DFT results

| Crystal | Symmetry | Theory | Remark | Enthalpy of mixing ΔH_mix from the Pm end members Sn3Si3N8 and Ge3Si3N8 [meV atom⁻¹] |
|---|---|---|---|---|
| SnGe2Si3N8 | Pm, monoclinic | WC | doubtful: it includes the strain energy of another functional's geometry | 35.59 |